Simulation summary

Formula; Symmetry; Functional; Remark; Result
ordered Cs0.5Rb0.5CaSb; P4mm; MACE-MPA-0 (machine-learned potential); -; "arithmetic mean of the Voigt and Reuss shear moduli 10.46 GPa; Young's modulus E in the Hill approximation 26.53 GPa; elastic constant C11 37.11 GPa; elastic constant C12 7.86 GPa; elastic constant C13 13.31 GPa; elastic constant C33 28.40 GPa"
MnGa12; Im-3; r2SCAN; doubtful; "arithmetic mean of the Voigt and Reuss shear moduli 20.95 GPa; Young's modulus E in the Hill approximation 55.95 GPa; elastic constant C11 84.90 GPa; elastic constant C12 42.48 GPa; elastic constant C44 20.78 GPa; Poisson's ratio νH in the Hill approximation 0.335"
ordered Zr2Si0.25Ge0.75; P422; MACE-MPA-0 (machine-learned potential); -; "arithmetic mean of the Voigt and Reuss shear moduli 75.03 GPa; Young's modulus E in the Hill approximation 185.1 GPa; highest Γ-point phonon frequency of the simulation cell 228.8 cm^-1; ΔE_mix vs. I4/mcm Zr2Si and I4/mcm Zr2Ge 2.374 meV per atom; Poisson's ratio νH in the Hill approximation 0.234; speed of sound (longitudinal, polycrystalline) 5.647 km/s"
ordered LiIn0.5Al0.5SeS; C2; PET-MAD-S 1.6 (machine-learned potential); -; "arithmetic mean of the Voigt and Reuss shear moduli 20.92 GPa; Young's modulus E in the Hill approximation 53.95 GPa; highest Γ-point phonon frequency of the simulation cell 440.3 cm^-1; ΔE_mix vs. I-42m Li2InAlSe4 and I-42m Li2InAlS4 2.041 meV per atom; Poisson's ratio νH in the Hill approximation 0.289; speed of sound (longitudinal, polycrystalline) 4.518 km/s"